Computed values

When AgLaCoAl2 (space group P4/mmm, tetragonal) (at the lattice parameters of MgLaCoAl2) is calculated with HSE06 hybrid DFT, the calculated band gap is 0.00 eV.
When SiSO (space group I2_12_12_1, orthorhombic) is calculated with B1WC, the calculated band gap is 4.70 eV.
We ran MN15-L on ordered Sn0.25Ge0.75 (space group P-4m2, tetragonal) (+1% (001) biaxial strain) and found that its calculated band gap is 0.00 eV.
When YTaAs (space group I4/mmm, tetragonal) (+2.25% (001) biaxial strain) is calculated with HSEsol, the calculated band gap is 0.00 eV.
We ran DFT-LDA on wolframite-type InTaO4 and found that its calculated band gap is 3.55 eV.
We ran HSE06 hybrid DFT on RbNa2CuO2 (space group I4/mmm, tetragonal) (at the lattice parameters of CsNa2CuO2) and found that its calculated band gap is 3.16 eV.
We ran r²SCAN0 on ZnGa2SnAs4 (space group I-42m) (on the lattice of CdGa2SnAs4) and found that its calculated band gap is 1.35 eV.
As measured, AlSb (F-43m) has a band gap of 1.65 eV (indirect). When AlSb is calculated with DSH, the calculated band gap is 1.86 eV.
When Ra3BaO4 (space group Cmmm, orthorhombic) (at the lattice parameters of Ra3SrO4) is calculated with HISS+SOC, the calculated band gap is 3.13 eV.
When CdIn2SiN4 (space group I-42m, tetragonal) (P = 10 GPa) is calculated with HSE06 hybrid DFT, the calculated band gap is 1.82 eV.
We ran DFT-LDA on Cd6HfO8 (space group Fm-3m, cubic) (remark: doubtful: the gap is so narrow that the bands may be crossed or inverted) and found that its calculated band gap is 0.06 eV.
We ran DD-RSH-CAM+SOC on ordered Al0.5In0.5Te0.5S2.5 (space group P1, triclinic) and found that its calculated band gap is 2.58 eV.
When MgIn2Te4 (space group P-42m, tetragonal) is calculated with MS2, the calculated band gap is 1.21 eV.
When Cs2PbCl3I (space group I4mm, tetragonal) is calculated with HISS+SOC, the calculated band gap is 2.63 eV.
We ran optB88-vdW on double perovskite Sr2AlTaO6 (space group Fm-3m) and found that its calculated band gap is 3.71 eV.
We ran HSEsol on ZrAuAl (space group P6_3mc, hexagonal) (at the lattice parameters of ZrAuGa) and found that its calculated band gap is 0.00 eV.